DFT results

[HISS] Sc2NbZn (P4/mmm) (remark: doubtful: the average over energy may be far from the value at the Fermi level itself, and can even change the other way): average DOS within approximately ±0.4 eV of the Fermi level = 0.567 states/eV per atom
[r2SCAN meta-GGA] FeRuLaP2 (I-4m2), (100) slab, 9.8 Å thick: mean nearest-neighbour (NN) spacing = 2.363 Å, film thickness (nucleus to nucleus) = 8.494 Å, closest atom–atom distance = 2.141 Å
[r2SCAN+SOC] ScGe (scandium monogermanide) (Pnma), (001) slab, 10.8 Å thick: surface energy = 1.71 J m-2
[DFT-LDA] Co2Fe2Ge (R-3m), (0001) slab, 8.2 Å thick: average DOS within approximately ±0.2 eV of the Fermi level = 0.586 states/eV per atom, DOS spin polarization near E_F = -32.68 %, max. atomic spin moment m_s = 2.807 μB
[r2SCAN meta-GGA] Pt2IrZr (P4/mmm), neutral v(Pt) center, cell size N_atoms = 32: average DOS within approximately ±0.4 eV of the Fermi level = 0.507 states/eV per atom
[HSE06 hybrid DFT] TiCs2ClBr5 (I4mm), (100) slab, 14.9 Å thick: computed E_gap = 2.80 eV
[HSE06 hybrid DFT] ZnKP, (11-20) film, with a thickness of about 10 Å, orientation given in the ordered crystal's own axes: computed E_gap = 1.80 eV
[TASK] SnPb3Se4 (C2/m), (010) slab, 10.7 Å thick: E_vac − E_VBM = 4.11 eV